Calculated properties

We ran transition-state theory on ωB97M-V//r²SCAN+rVV10 on the reaction O-H* + AlCl3 → O-AlCl2* + HCl (first ligand exchange) on α-cristobalite SiO₂(101) with single silanols (one OH per surface Si) at 4.9 per nm² (1.63 nm² cell) (remark: r2SCAN+rVV10 missed its lab check on barriers; a lower path may exist) and found that its log10 of the rate constant in s⁻¹ from the adsorbed state at 100 °C is 4.2, its log10 of the rate constant in s⁻¹ from the adsorbed state at 200 °C is 5.8, its log10 of the rate constant in s⁻¹ from the adsorbed state at 300 °C is 6.9 and its log10 of the rate constant in s⁻¹ from the adsorbed state at 400 °C is 7.7.